Simulation summary

Q: What does DFT-HSE06 give for sulfur substituting for nitrogen (S(N)) (next to 6 Ta) in Ta3MoN2 (P3m1, no. 156) (1 in 8)?
A: The density of states within about 0.4 eV of the Fermi level is 0.448 states/eV per atom.

Q: What does DFT-r2SCAN give for a neutral interstitial hydrogen atom (H(i)) in YScNb2Ge2 (P4mm, no. 99) (24-atom cell)?
A: The density of states within about 0.4 eV of the Fermi level is 0.637 states/eV per atom.

Q: What does DFT-r2SCAN give for ZrMoN2 (R-3, no. 148)?
A: The density of states within about 0.4 eV of the Fermi level is 0.290 states/eV per atom.

Q: What does DFT-PBEsol give for quadruple perovskite CaCu3Mn4O12 (Im-3, no. 204)?
A: The density of states within about 0.4 eV of the Fermi level is 0.190 states/eV per atom, the spin polarisation near the Fermi level is -3.14 % and the largest spin moment on one atom is 2.279 μB.

Task: estimate the DFT-HSE06 result for boron substituting for carbon (B(C)) (site 1 of 2) in V4GaC3 (P63/mmc, no. 194) (5.56% B).
Answer: density of states within about 0.4 eV of the Fermi level 0.284 states/eV per atom

Task: estimate the DFT-r2SCAN result for phosphorus substituting for arsenic (P(As)) in YPdAs (P4/nmm, no. 129) (1 in 8).
Answer: density of states within about 0.4 eV of the Fermi level 0.103 states/eV per atom

Task: estimate the DFT-HSE06 result for neutral zirconium on the aluminum site (Zr(Al)) (site 2 of 3) in Zr2NiAl8 (P4/mmm, no. 123) (44-atom cell).
Answer: density of states within about 0.4 eV of the Fermi level 0.295 states/eV per atom

Q: What does SOGGA11 give for antimony substituting for germanium (Sb(Ge)) (8-fold site) in HfGe2 (hafnium digermanide) (C2/c, no. 15) (1 in 20)?
A: The density of states within about 0.4 eV of the Fermi level is 0.327 states/eV per atom.

Task: estimate the HISS result for a neutral hafnium-site vacancy (V(Hf)) (3-fold site) in Hf2SnS5Te (P3m1, no. 156) (36-atom cell).
Answer: density of states within about 0.4 eV of the Fermi level 0.059 states/eV per atom

Q: What does DFT-HSE06 give for a neutral interstitial oxygen atom (O(i)) in CaMgLa2 (P4mm, no. 99) (32-atom cell)?
A: The density of states within about 0.4 eV of the Fermi level is 0.902 states/eV per atom.

Q: What does r2SCAN+SOC give for lead substituting for indium (Pb(In)) in Pd3Cu3In2 (Pmmm, no. 47) (1 in 8)?
A: The density of states within about 0.4 eV of the Fermi level is 0.326 states/eV per atom.

Q: What does DFT-HSE06 give for Y8CP3Se3 (R-3m, no. 166)?
A: The density of states within about 0.4 eV of the Fermi level is 0.394 states/eV per atom.